[r2SCAN] Ni3Al in Pm-3m, bound B–vacancy pair, with the vacancy on the Al site,, nearest neighbors of B: 8 Ni (remark: run without spin, though r2SCAN would give the crystal moments; rough, from a coarse k-mesh): relaxation volume = -4.6 Å³
[RPBE on r2SCAN+rVV10 geometries] a shorted capacitor of wurtzite Al0.67Sc0.33N (0001) between Al(111) electrodes, 8 cation planes thick, ordered alloy with zigzag chains of the rarer cation, fcc Al strained to fit the film, abrupt single-domain model, with 1/3 H added for each outermost cation at its top interface (remark: not checked against measurements; an electrode reconstructed): difference between the polarities in the two interfaces' mean electron barrier (polarized up minus down) = -0.21 eV, energy difference between the polarities (polarized up minus down) = -0.05 J/m²
[DD-r2SCAN] zinc-blende GaP in F-43m, Ga-site Ru (Ru_Ga), N↑ − N↓ equivalent to 0 μB at q = +1 and 1 μB at q = 0 (remark: such barriers missed their lab check, and real ones can be far lower): Marcus capture barrier (electron capture at charge +1) = 2.10 eV, classical capture barrier from the configuration-coordinate curves (hole capture at charge 0) = 0.81 eV, Marcus capture barrier (hole capture at charge 0) = 0.56 eV
[ωB97M-V/C-PCM//B3LYP-D4] Si–O bond cleavage in Si(OSiH3)2(OH)-OSiH3 (a cluster model of SiO2) by H2SO4 in aqueous solution, 3 additional explicit water molecules, 1 M preassociated etchant, associative pathway (remark: this method missed its lab check; the change with temperature is unreliable): log10 of the Eyring rate per bond in s⁻¹ (80 °C, 1 mol/L of preassociated etchant) = 1.0, log10 of the Eyring rate per bond in s⁻¹ (160 °C, 1 mol/L of preassociated etchant) = 1.2
[RPBE//rev-vdW-DF2] MoO2Cl2 on C2H5-precovered Mo(110) (3.6 C2H5/nm²), surface cell area 1.12 nm² (remark: the same calculation in rev-vdW-DF2 missed its lab check on clean surfaces; it may split as it lands): adsorption energy (negative if bound) = -2.22 eV, change in adsorption energy from the clean surface (positive if weaker) = 0.66 eV
[r2SCAN ΔSCF on HSE06 geometries] (001) silicon with a nitrided SiO2 dielectric, O atom (bonded to 2 Si at 1.64 Å with an angle of 134°; 2.7 Å from the defect's centre; 0.2 Å into the amorphous SiO2 from the interface) at a regular Si-Si bond with added H (charge +1; 1.2 Å into the Si from the interface) in a stack (remark: atoms' shifts narrowly missed their lab check; one small model of the interface): core-level O 1s binding-energy shift (relative to the same atom without the defect) = 0.75 eV
[PBEsol] β-Si3N4(0001) functionalized with NH2 at 6.0/nm² and NH at 6.0/nm², band of the N-H stretch of hydrogen-bonded NH2 bonded to two Si (the higher in wavenumber of 2 such; one mode per cell) at the reacting site after the step N-H* + MoCl5 → N-MoCl4* + HCl, cell area 1.5 nm² (remark: such values missed their lab check in r2SCAN+rVV10; the product may have lower forms): harmonic wavenumber = 2989 cm-1
[PBE0-D3(BJ)//ωB97X-D3(BJ)] gas-phase dissociative electron attachment e⁻ + Ru(allyl)(CO) → Ru(CO)⁻ + allyl (remark: not checked against measurements): thermochemical threshold energy at 0 K = 1.78 eV
[r2SCAN+rVV10] rutile TiO2, (001) film strained 25% of the way to the lattice of IrO2, space group P42/mnm, the ideal rutile cell's axes a ≤ b (remark: this method missed its lab check; r2SCAN+rVV10 missed a lab check of how strain shifts anatase's soft mode; undoped rutile TiO2 comes out much too soft): soft-mode frequency along a = 124 cm-1, soft-mode frequency along b = 124 cm-1, soft-mode frequency along c = 118 cm-1, soft-mode share of the ionic permittivity along a = 0.98, soft-mode share of the ionic permittivity along b = 0.98, soft-mode share of the ionic permittivity along c = 1
[RPBE] alpha-MoSi2, Si-site Al (Al_Si) (remark: not checked against measurements): lowest principal value of the elastic dipole (positive if it expands the crystal) = 0.7 eV, middle principal value of the elastic dipole (positive if it expands the crystal) = 0.7 eV, highest principal value of the elastic dipole (positive if it expands the crystal) = 7.2 eV
[HISS + transition-state theory with r2SCAN prefactors] interstitial H in amorphous In-Zn-O with an In/Zn atomic ratio of 1/3, mean across samples (remark: a learned potential made the glass; the activation energy is too high, to judge by measurements): log10 of the defect's diffusivity in cm²/s (charge +1, at 100 °C) = -19.3, log10 of the defect's diffusivity in cm²/s (charge +1, at 200 °C) = -15.4, log10 of the defect's diffusivity in cm²/s (charge +1, at 300 °C) = -12.9, log10 of the defect's diffusivity in cm²/s (charge +1, at 400 °C) = -11.2
[r2SCAN+rVV10//rev-vdW-DF2] reaction AlH3(N(CH3)3)(g) → AlN(s) + 3 CH4(g) (remark: this method missed its lab check, putting depositions too far uphill): electronic reaction energy = -5.29 eV, reaction free energy with each gas at 1 bar (200 °C) = -6.39 eV, reaction free energy with each gas at 1 bar (300 °C) = -6.63 eV, reaction free energy with each gas at 1 bar (400 °C) = -6.86 eV
[HISS] interstitial O in amorphous Ga-Zn-O with an Ga/Zn atomic ratio of 2/1, site of a peroxide dumbbell at defect charge 0, one O lying 1.89 Å from Ga and 2.22 Å from Zn, its partner 1.86 Å from Ga and 2.05 Å from Zn (remark: a learned potential made the glass; not checked against measurements, and a related check on crystals missed; a single hole may be bound too weakly; one site in one model): effective correlation energy U = -0.84 eV
[harmonic transition-state theory on RPBE//rev-vdW-DF2] dissociation of adsorbed SiH4 into adsorbed SiH3 and H on Ni/Si-terminated NiSi(010) (b < a < c setting) (remark: a pose with a barely broken bond is lower): log10 of the backward rate constant in s⁻¹ (300 °C, per site at unit coverages) = 7.3
[transition-state theory on RPBE//r2SCAN+rVV10] hydroxylated (101) surface of α-cristobalite SiO2, 4.9 OH nm⁻², all single silanols, reaction O-AlEt2* + NH3 → O-AlEt(NH2)* + C2H6 (co-reactant's ligand exchange; following O-H* + AlEt3 → O-AlEt2* + C2H6; the grafted Al is bonded to one O and one OH of the surface), 1.63 nm² surface cell (remark: r2SCAN+rVV10 missed its lab check on barriers): log10 of the rate of crossing the barrier in s⁻¹ (from the gas at 1 Torr, per free site, 200 °C) = 0.4, log10 of the rate of crossing the barrier in s⁻¹ (from the gas at 1 Torr, per free site, 300 °C) = 0.7, log10 of the rate of crossing the barrier in s⁻¹ (from the gas at 1 Torr, per free site, 400 °C) = 1.0, log10 of the rate constant of crossing the barrier in s⁻¹ (from the adsorbed state, 100 °C) = 0.8, log10 of the rate constant of crossing the barrier in s⁻¹ (from the adsorbed state, 200 °C) = 3.3, log10 of the rate constant of crossing the barrier in s⁻¹ (from the adsorbed state, 300 °C) = 4.9
[r2SCAN+rVV10] monoclinic (P21/c) HfO2 with Sn on 6.25% of the cation sites and uncompensated vacancies on 1.56% of the O sites, stress-free, one quasi-random Hf30Sn2O63 cell: density = 10.007 g/cm³, effective polar phonon frequency = 331 cm-1
[harmonic transition-state theory on RPBE//rev-vdW-DF2] bond scission of adsorbed CH3C(O)CHCCHC that gives CH2C(O)CHCCHC* and H* on ruthenium (0001): log10 of the forward rate constant in s⁻¹ (200 °C) = 7.1, log10 of the forward rate constant in s⁻¹ (300 °C) = 8.0, log10 of the forward rate constant in s⁻¹ (400 °C) = 8.6, log10 of the backward rate constant in s⁻¹ (300 °C, per site at unit coverages) = 6.9
[r2SCAN+rVV10] 4H-SiC(0001):H (one Si–H bond per topmost Si), reaction Si-H* + MoOCl4 → Si-Cl* + MoHOCl3, 0.98 nm² supercell (remark: this method missed its lab check on barriers; an electron probably moves on adsorption; on the hexagonally stacked one of this polytype's two terraces): activation barrier (from the adsorbed state) = 1.89 eV
[r2SCAN+rVV10] clean tungsten (110) surface, reaction ZrCp(NMe2)3 → C11H22N3Zr* + H* (by C-H scission; ZrCp(NMe2)3 = (cyclopentadienyl)tris(dimethylamido)zirconium) at a full inhibitor layer of aniline (bound by aniline → C6H6N* + ½ H2; 2.0 per nm²), less one molecule per cell,, 1.48 nm² supercell: reacting C-H distance at the transition state = 1.39 Å, reacting H-W distance at the transition state = 1.82 Å, reacting C-W distance at the transition state = 2.41 Å
[vdW-DF2] BCl3 on unpassivated, bare Cu(100), adsorbed without dissociation, 0.99/nm² (remark: the same calculation in r2SCAN+rVV10 missed its lab check): adsorption energy (negative if bound) = 0.07 eV
[r2SCAN+rVV10] hydroxylated rutile SnO2(110) with 4.7 terminal OH and 4.7 bridging OH per nm², with BCl3 adsorbed, adsorbed without dissociation, 0.78/nm²: net Bader charge on the adsorbate = 0.03 e, vacuum level shift on adsorption = 0.94 eV
[r2SCAN ΔSCF] HfZrO4 in Pc, Al–Al defect pair (Al_Zr–Al_Zr), polar orthorhombic phase, Hf and Zr in alternate (001) planes, charge -2, atom: O with 1 Al at 1.85 Å and 2 Hf at 2.01 to 2.13 Å, 1.8 Å from the defect (remark: such values missed their lab check): core-level O 1s binding-energy shift (relative to the same site in the perfect crystal) = -1.04 eV, core-level O 1s binding-energy shift (relative to the mean over O's sites in the perfect crystal) = -0.82 eV, initial-state part of the O 1s shift (relative to the same site in the perfect crystal) = -1.29 eV, final-state (screening) part of the O 1s shift (relative to the same site in the perfect crystal) = 0.25 eV
[r2SCAN] antipolar orthorhombic (Pbca) Hf0.5Zr0.5O2 doped with 6.25 cat.% Ni, charge-compensated by oxygen vacancies on 3.12% of the O sites, σ = 0, single SQS configuration, Hf15Zr15Ni2O62 (remark: not checked against measurements): energy relative to the polar Pca21 phase = -5.9 meV per formula unit
[HSE06 on r2SCAN geometries] low-density amorphous InGaZnO4 (4.75 g/cm³), Ga atom (bonded to 5 O; 2.10 Å from the defect) at an O vacancy (charge +2; the missing O was bonded to 1 In, 1 Ga and 2 Zn; nearest metals Zn at 2.0 Å, Ga at 2.1 Å, Zn at 2.1 Å, In at 2.9 Å and Zn at 3.1 Å) (remark: such values missed their lab check; a learned potential made the glass): quadrupole coupling C_Q of ⁷¹Ga = 27.7 MHz
[B2GP-PLYP-D3(BJ)//ωB97X-D3(BJ)] gas-phase dissociative electron attachment e⁻ + Si(O)Me2 → Si(O)Me + CH3⁻ (remark: not checked against measurements): thermochemical threshold energy at 0 K = 3.59 eV
[detailed balance with unit sticking on RPBE//rev-vdW-DF2] c-CH2CH2CH2CH2CH2CH2CHCH/Rh(211) (remark: the same calculation in rev-vdW-DF2 missed its lab check on binding energies): log10 of the desorption rate constant in s⁻¹ (200 °C) = 9.8, log10 of the desorption rate constant in s⁻¹ (300 °C) = 11.1, log10 of the desorption rate constant in s⁻¹ (400 °C) = 12.1
[B2GP-PLYP-D3(BJ)//ωB97X-D3(BJ)] gas-phase ion-pair formation e⁻ + InMe(NH2) → InMe⁺ + NH2⁻ + e⁻ (remark: not checked against measurements): thermochemical threshold energy at 0 K = 8.26 eV
[r2SCAN+rVV10] OH-terminated amorphous HfO2 (6.7 OH nm⁻²), surface O atom (bonded to 2 H and Hf; donating 2 H bonds to O; 1.4 Å below the adsorbate-free surface's top heavy atom) beside intact adsorbed CF3COOH, θ = 0.84 nm⁻² (remark: one small patch, and a learned potential made the glass; at best metastable, as a reacted form is lower; a bond of the surface opens): shortest bond length O-H = 1.00 Å, longest bond length O-H = 1.01 Å, bond length O-Hf = 2.14 Å, shortest hydrogen-bond length from H to its acceptor (donated to O) = 1.61 Å
[LC-ωPBE-D3(BJ)/SMD//B3LYP-D4] Ge–O bond cleavage in Ge(OH)3-OGeH3 (a cluster model of GeO2) by H3PO4 in aqueous solution, associative pathway, 3 additional explicit waters, etchant concentration 1 mol/L (remark: this method missed its lab check): Gibbs energy of the product complex relative to the separated reactants (25 °C) = 18.7 kJ/mol
[transition-state theory on ωB97M-V//r2SCAN+rVV10] amorphous Al2O3 surface with an OH density of 7.2 nm⁻², benzaldehyde adsorbed, 1.11 nm² slab cell, gas phase at 10 Pa (remark: not checked against measurements; one patch of a glass that a learned potential made; the slab has a lower form): log10 of the equilibrium fractional coverage by the intact molecule, ignoring reactions (250 °C) = -2.8
[B3LYP-D4/C-PCM] aqueous Si–Cl bond cleavage in Si(OH)3-Cl by H2O with the assistance of HF, adduct-free direct pathway, 1 M etchant, 3 added explicit waters (remark: this method missed its lab check): Gibbs energy rise at 25 °C (between the two points that set ωB97M-V's barrier) = 56.0 kJ/mol
[RPBE] Si dangling bond with three Si back-bonds near the SiO2/Si0.75Ge0.25(001) interface, the Si0.75Ge0.25 strained to Si, 0.8 Å into the Si0.75Ge0.25 from interface 2, total charge 0, reaction: Si-H + H2O → Si-OH + H2 (remark: one path at one site in one model; not checked against measurements): energy of the initial state relative to the neutral passivated site alone and H2O in the gas = 0.94 eV, energy of the transition state relative to the neutral passivated site alone and H2O in the gas = 2.07 eV, energy of the final state relative to the neutral passivated site alone and H2O in the gas = 0.72 eV